## am-In2O3, O atom (bonded to 3 In; 3.09 Å from the defect) at interstitial H (charge +1; as a hydroxyl; nearest metals In at 2.5 Å, In at 2.6 Å, In at 2.9 Å, In at 3.1 Å and In at 3.3 Å)
LAK on r2SCAN geometries results
remark: such values missed their lab check; a learned potential made the glass; the structure isn't a minimum in HSE06
quadrupole coupling C_Q of ¹⁷O: -1.85 MHz

## amorphous InGaZnO4 of low density (4.75 g/cm³), O atom (bonded to 2 In and 1 Ga; 3.37 Å from the defect) at an O vacancy (charge +2; the missing O was bonded to 3 In; nearest metals In at 2.3 Å, In at 2.5 Å, In at 2.7 Å, Ga at 3.2 Å and Ga at 3.6 Å)
HSE06 on r2SCAN geometries results
remark: such values missed their lab check; a learned potential made the glass
quadrupole coupling C_Q of ¹⁷O: 4.61 MHz

## amorphous In-Ga-Zn oxide (In:Ga:Zn = 5:1:6), O atom (bonded to 2 In and 1 Zn; to 3 In and 1 Zn without the defect; 2.84 Å from the defect) at an O vacancy holding one H (charge +1; as H on metal; the missing O was bonded to 1 In, 1 Ga and 1 Zn; nearest metals Zn at 1.8 Å, Ga at 2.0 Å, In at 2.7 Å, Zn at 3.3 Å and Zn at 3.4 Å)
HSE06 on r2SCAN geometries results
remark: such values missed their lab check; a learned potential made the glass
quadrupole coupling C_Q of ¹⁷O: 3.38 MHz

## amorphous Ga-Zn oxide (Ga:Zn = 1:2), O atom (bonded to 2 Ga and 2 Zn at 1.92 to 2.24 Å), defect-free, quenched sample 1
r2SCAN results
remark: such values missed their lab check; a learned potential made the glass
quadrupole coupling C_Q of ¹⁷O: -3.19 MHz
field-gradient asymmetry η: 0.81

## a-In–Ga–Zn–O with cation ratio In:Ga:Zn = 1:3:6, O atom (bonded to 1 In, 2 Ga and 1 Zn; to 1 In and 2 Ga without the defect; 3.69 Å from the defect) at an O vacancy (charge +2; the missing O was bonded to 2 In, 1 Ga and 1 Zn; nearest metals In at 2.0 Å, Zn at 2.2 Å, Ga at 2.3 Å, In at 2.7 Å and Zn at 3.3 Å)
r2SCAN results
remark: such values missed their lab check; a learned potential made the glass; includes a lasting rearrangement of the glass
quadrupole coupling C_Q of ¹⁷O: 3.63 MHz
field-gradient asymmetry η: 0.83

## a-In–Ga–Zn–O with cation ratio In:Ga:Zn = 5:1:3, O atom (bonded to 2 In and 1 Ga at 1.83 to 2.15 Å), defect-free, quenched sample 3
LAK on r2SCAN geometries results
remark: such values missed their lab check; a learned potential made the glass
quadrupole coupling C_Q of ¹⁷O: 3.77 MHz

## a-In–Ga–Zn–O with cation ratio In:Ga:Zn = 3:1:2, O atom (bonded to 2 In and 1 Zn at 1.92 to 2.11 Å), defect-free, quenched sample 6
LAK on r2SCAN geometries results
remark: such values missed their lab check; a learned potential made the glass
quadrupole coupling C_Q of ¹⁷O: 4.85 MHz

## a-In–Ga–Zn–O with cation ratio In:Ga:Zn = 1:4:1, O atom (bonded to 3 Ga at 1.85 to 1.94 Å), defect-free, quenched sample 2
HSE06 on r2SCAN geometries results
remark: such values missed their lab check; a learned potential made the glass
quadrupole coupling C_Q of ¹⁷O: 5.80 MHz

## a-In–Ga–Zn–O with cation ratio In:Ga:Zn = 2:1:1, O atom (bonded to 2 In, 1 Ga and 1 Zn; 3.25 Å from the defect) at an O vacancy holding one H (charge -1; as H on metal; the missing O was bonded to 3 In and 1 Zn; nearest metals Ga at 1.6 Å, In at 1.7 Å, In at 2.4 Å, Zn at 3.0 Å and In at 3.6 Å)
r2SCAN results
remark: such values missed their lab check; a learned potential made the glass; metals trap two of the electrons, and in HSE06 such forms are almost never as stable as charge +1
quadrupole coupling C_Q of ¹⁷O: -3.71 MHz
field-gradient asymmetry η: 0.74

## a-InGaO (In:Ga = 1:1), O atom (bonded to 1 In and 2 Ga; 3.72 Å from the defect) at an O vacancy holding two H (charge 0; as two H on metals; the missing O was bonded to 2 In and 1 Ga; nearest metals Ga at 1.9 Å, In at 2.1 Å, In at 2.2 Å, Ga at 3.6 Å and In at 3.7 Å)
r2SCAN results
remark: such values missed their lab check; a learned potential made the glass
quadrupole coupling C_Q of ¹⁷O: 7.04 MHz
field-gradient asymmetry η: 0.38

## a-GaZnO (Ga:Zn = 1:5), O atom (bonded to 4 Zn; 3.33 Å from the defect) at interstitial H (charge +1; as a hydroxyl; nearest metals Zn at 2.3 Å, Zn at 2.4 Å, Zn at 2.5 Å, Zn at 2.7 Å and Zn at 3.0 Å)
r2SCAN results
remark: such values missed their lab check; a learned potential made the glass
quadrupole coupling C_Q of ¹⁷O: -1.27 MHz
field-gradient asymmetry η: 0.71

## amorphous In-Ga-Zn oxide (In:Ga:Zn = 1:2:1), O atom (bonded to 2 Ga; 3.40 Å from the defect) at interstitial H (charge -1; as a hydroxyl; nearest metals Ga at 2.3 Å, Zn at 2.3 Å, In at 2.6 Å, Ga at 2.8 Å and Ga at 3.0 Å)
HSE06 on r2SCAN geometries results
remark: such values missed their lab check; a learned potential made the glass; it may ionize in a larger cell; metals trap two of the electrons, and in HSE06 such forms are almost never as stable as charge +1
quadrupole coupling C_Q of ¹⁷O: -5.80 MHz

## a-In–Ga–Zn–O with cation ratio In:Ga:Zn = 2:2:1, O atom (bonded to 3 In and 1 Zn at 1.98 to 2.27 Å), defect-free, quenched sample 5
LAK on r2SCAN geometries results
remark: such values missed their lab check; a learned potential made the glass
quadrupole coupling C_Q of ¹⁷O: 1.06 MHz

## a-In–Ga–Zn–O with cation ratio In:Ga:Zn = 10:1:1, O atom (bonded to 3 In at 2.05 to 2.16 Å), defect-free, quenched sample 4
r2SCAN results
remark: such values missed their lab check; a learned potential made the glass
quadrupole coupling C_Q of ¹⁷O: 4.66 MHz
field-gradient asymmetry η: 0.58

## a-InGaO (In:Ga = 2:1), O atom (bonded to 4 In and 1 Ga; 3.07 Å from the defect) at an O vacancy (charge 0; the missing O was bonded to 4 In; nearest metals In at 1.9 Å, In at 2.1 Å, In at 2.2 Å, In at 2.6 Å and In at 3.6 Å)
HSE06 on r2SCAN geometries results
remark: such values missed their lab check; a learned potential made the glass; it may ionize in a larger cell
quadrupole coupling C_Q of ¹⁷O: 0.82 MHz

## amorphous In-Ga-Zn oxide (In:Ga:Zn = 4:1:1), O atom (bonded to 3 In and 1 Zn; 3.61 Å from the defect) at interstitial H (charge +1; as a hydroxyl; nearest metals Zn at 2.4 Å, In at 2.5 Å, In at 2.6 Å, In at 2.7 Å and In at 2.7 Å)
LAK on r2SCAN geometries results
remark: such values missed their lab check; a learned potential made the glass
quadrupole coupling C_Q of ¹⁷O: -2.79 MHz

## a-GaZnO (Ga:Zn = 1:1), O atom (neighbours Ga at 1.85 Å (which has 4 O), Ga at 1.92 Å (4 O), Ga at 2.01 Å (5 O), Zn at 2.22 Å (4 O); 2.58 Å from the defect) at an O vacancy (charge +2; the missing O was bonded to 1 Ga and 3 Zn; nearest metals Ga at 2.1 Å, Zn at 2.2 Å, Zn at 2.2 Å, Zn at 2.2 Å and Ga at 3.0 Å)
r2SCAN results
remark: such values missed their lab check; a learned potential made the glass; includes a lasting rearrangement of the glass; the sign means little, as η is near 1
quadrupole coupling C_Q of ¹⁷O: -3.12 MHz
field-gradient asymmetry η: 0.86

## a-InGaO (In:Ga = 3:1), O atom (bonded to 2 In and 1 Ga at 1.80 to 2.12 Å), defect-free, quenched sample 3
r2SCAN with semicore states results
remark: such values missed their lab check; a learned potential made the glass
quadrupole coupling C_Q of ¹⁷O: 5.22 MHz

## a-GaZnO (Ga:Zn = 2:1), O atom (bonded to 3 Ga at 1.83 to 1.87 Å), defect-free, quenched sample 2
r2SCAN with semicore states results
remark: such values missed their lab check; a learned potential made the glass
quadrupole coupling C_Q of ¹⁷O: 5.57 MHz

## a-InZnO (In:Zn = 1:3), O atom (bonded to 1 In and 3 Zn; 3.79 Å from the defect) at an O vacancy (charge +2; the missing O was bonded to 2 In and 2 Zn; nearest metals In at 1.6 Å, Zn at 2.8 Å, In at 2.8 Å, Zn at 3.2 Å and Zn at 3.2 Å)
r2SCAN results
remark: such values missed their lab check; a learned potential made the glass; includes a lasting rearrangement of the glass
quadrupole coupling C_Q of ¹⁷O: -1.67 MHz
field-gradient asymmetry η: 0.52

## am-Ga2O3, O atom (bonded to 3 Ga; 3.95 Å from the defect) at interstitial H (charge +1; as a hydroxyl; nearest metals Ga at 2.5 Å, Ga at 2.6 Å, Ga at 2.6 Å, Ga at 3.2 Å and Ga at 3.3 Å)
r2SCAN results
remark: such values missed their lab check; a learned potential made the glass
quadrupole coupling C_Q of ¹⁷O: 4.84 MHz
field-gradient asymmetry η: 0.50

## a-InGaO (In:Ga = 1:5), O atom (bonded to 3 Ga at 1.84 to 1.97 Å), defect-free, quenched sample 2
r2SCAN results
remark: such values missed their lab check; a learned potential made the glass
quadrupole coupling C_Q of ¹⁷O: 5.10 MHz
field-gradient asymmetry η: 0.53

## a-In–Ga–Zn–O with cation ratio In:Ga:Zn = 1:1:2, O atom (bonded to 2 Ga and 1 Zn at 1.79 to 1.94 Å), defect-free, quenched sample 6
LAK on r2SCAN geometries results
remark: such values missed their lab check; a learned potential made the glass
quadrupole coupling C_Q of ¹⁷O: 4.99 MHz

## a-In–Ga–Zn–O with cation ratio In:Ga:Zn = 2:1:2, O atom (bonded to 1 In, 1 Ga and 1 Zn; 2.80 Å from the defect) at interstitial H (charge +1; as a hydroxyl; nearest metals Zn at 2.5 Å, Zn at 2.5 Å, Zn at 2.5 Å, In at 2.6 Å and In at 2.7 Å)
r2SCAN results
remark: such values missed their lab check; a learned potential made the glass; the structure isn't a minimum in HSE06
quadrupole coupling C_Q of ¹⁷O: 4.11 MHz
field-gradient asymmetry η: 0.55

## a-InZnO (In:Zn = 1:1), O atom (bonded to 1 In and 2 Zn; 3.94 Å from the defect) at interstitial H (charge -1; as H on metal; nearest metals Zn at 1.7 Å, In at 1.9 Å, Zn at 2.5 Å, Zn at 3.2 Å and In at 3.3 Å)
HSE06 on r2SCAN geometries results
remark: such values missed their lab check; a learned potential made the glass; usually not the lowest form at this charge
quadrupole coupling C_Q of ¹⁷O: 3.72 MHz

## a-In–Ga–Zn–O with cation ratio In:Ga:Zn = 3:1:1, O atom (bonded to 1 In, 2 Ga and 1 Zn; 3.40 Å from the defect) at an O vacancy holding one H (charge +1; as H on metal; the missing O was bonded to 2 In and 1 Zn; nearest metals In at 1.8 Å, Zn at 1.9 Å, In at 2.1 Å, In at 3.3 Å and Zn at 3.4 Å)
HSE06 on r2SCAN geometries results
remark: such values missed their lab check; a learned potential made the glass; includes a lasting rearrangement of the glass
quadrupole coupling C_Q of ¹⁷O: -2.24 MHz